At the r2SCAN ΔSCF on r2SCAN+rVV10 geometries level, a surface Zr atom (bonded to 6 O, and to S of the adsorbate; 1.6 Å below the adsorbate-free surface's top heavy atom) beside intact adsorbed H2S on OH-terminated m-ZrO2(-111) (4.5 bridging OH nm⁻²) (adsorption density 0.75 nm⁻²) (remark: its lab check passed, but had no case like this; at best metastable, as a reacted form is lower; less sure for a transition metal in a compound) shows a Zr 3d5/2 binding energy shift relative to the substrate peak of -0.24 eV, an initial-state contribution to the Zr 3d5/2 core-level shift relative to the substrate peak of -0.31 eV and a final-state (screening) contribution to the Zr 3d5/2 binding energy shift from the substrate line of 0.07 eV.